We ran r2SCAN+rVV10 with HSE06 band edges on Fm$\bar{3}$m CaS(100) covered by P6$_2$22 NbGe$_2$(10$\bar{1}$0) (remark: this method failed a lab check: a barrier's change between two metals on one substrate) and found that its E$_c$ − E$_F$ at the interface is 0.829 eV and its E$_F$ − E$_v$ at the interface is 2.57 eV.